DFT results

Crystal & Space group & Case & Functional & Remark & Maximum zone-center phonon frequency (no LO-TO splitting) [cm⁻¹] \\
\hline
scandium digermanide (ScGe$_2$) & Cmcm & ε = +3.6% along [001], all other strain components zero & DFT-r2SCAN & without LO-TO splitting & 252 \\
Li2BaSe2 & P-3m1 & on the lattice of Li2BaS2 & DFT-PBEsol & without LO-TO splitting & 419 \\
gold(II) sulfate (AuSO$_4$) & I-4 & - & DFT-r2SCAN & without LO-TO splitting & 1024 \\
CaTiIr$_2$Ge & I-4m2 & - & DFT-PBEsol & without LO-TO splitting & 297 \\
NbAgRu & P63/mmc & - & MACE-MPA-0 (machine-learned potential) & without LO-TO splitting & 208 \\
Cu$_3$AsTe$_2$Se$_2$ & C2 & +1% [001] uniaxial strain & SevenNet-l3i5 (machine-learned potential) & without LO-TO splitting & 196 \\
Sc$_3$Ru$_3$BP$_2$ & P-62m & - & PET-OMat-S (machine-learned potential) & without LO-TO splitting & 465 \\
Nb$_2$AuC & R-3m & (10-10)-plane biaxial strain: +1% & DFT-HSE06 & without LO-TO splitting & 670 \\
Ir$_2$InPb & P4/mmm & lattice parameters set to Ir$_2$InGa values & DFT-HSE06 & without LO-TO splitting & 237 \\
H$_3$OI & R3m & - & HSE06+D3 & without LO-TO splitting & 3062 \\
BaCuAlSi$_2$ & I-4m2 & - & SevenNet-l3i5 (machine-learned potential) & without LO-TO splitting & 303 \\
TaCu$_3$Zn$_2$ & P4/mmm & - & DFT-PBEsol & without LO-TO splitting & 225 \\
CsKNaP & P-3m1 & - & MACE-MPA-0 (machine-learned potential) & without LO-TO splitting & 196 \\
Hf$_2$RhCu$_3$ & P4mm & under an applied pressure of 4 GPa & DFT-r2SCAN & without LO-TO splitting & 213 \\
TiRhP & F-43m & - & DFT-PBEsol & without LO-TO splitting & 290 \\
cubic titanium trialuminide & - & (001)-plane biaxial strain: -0.5% & HSE03 & without LO-TO splitting & 358 \\